Within G0W0 from HSE06, HgZnF4 (space group C2/c) is found to have a least direct gap by G0W0 from HSE06 of 5.95 eV and an excess of the least direct gap over the band gap by G0W0 from HSE06 of 0.27 eV.